Simulation summary

| crystal | space group | case | functional | result |
|---|---|---|---|---|
| WGaB | #63 | - | DFT-r2SCAN | density 12.62 g/cm³; mean distance to the nearest neighbour 2.161 Å; lattice constant a 3.228 Å; lattice constant b 13.74 Å; lattice constant c 3.136 Å; mean distance from Ga to its nearest neighbour 2.320 Å |
| CuAu-ordered In0.5Ga0.5Sb | - | 1 + 1 superlattice | DFT-r2SCAN | bulk modulus 43 GPa |
| ordered Zn0.5Cd0.5S | #123 | 1 + 1 superlattice | DFT-PBEsol | calculated band gap 0.0 eV |
| Pb3CdTe2Se2 | P21/m | 2 + 2 superlattice | MACE-MPA-0 (machine-learned potential) | shear modulus (Hill average) 16.77 GPa; Young's modulus (Hill average) 43.86 GPa; Poisson's ratio (Hill average) 0.308; longitudinal speed of sound in a polycrystal 2.809 km/s; transverse speed of sound in a polycrystal 1.480 km/s; elastic Debye temperature 156.6 K |